r2SCAN with HSE06 band edges run on zinc-blende AlP (F-43m), Ti on Al's site (remark: a charge may not be stable; this method missed its lab check) finished: lowest stable charge state q = -1 e
r2SCAN with HSE06 band edges run on monoclinic ZrO2 (P21/c), W on Zr's site (remark: a charge may not be stable) finished: lowest stable charge state q = -2 e
r2SCAN with HSE06 band edges run on sinoite (Si2ON2), Ru at an interstitial site (remark: a lower state may be missing; a charge may not be stable; the carriers may be the host's own) finished: lowest stable charge state q = -3 e
DD-RSH-CAM run on diamond-cubic Ge (Fd-3m), interstitial Zn (remark: a lower state may be missing; this method missed its lab check) finished: lowest stable charge state q = 0.00 e
r2SCAN with HSE06 band edges run on c-BN, Ni at an interstitial site (remark: a lower state may be missing; a charge may not be stable) finished: lowest stable charge state q = -2 e
DD-RSH-CAM run on ordered Sc0.125Al0.875N (Cm), substitutional Co on the Sc site, atomically ordered alloy (remark: this method missed its lab check) finished: lowest stable charge state q = -1 e
r2SCAN with HSE06 band edges run on wurtzite AlN, Ni at an interstitial site (remark: a lower state may be missing; a charge may not be stable; a further charge may be stable) finished: lowest stable charge state q = -2 e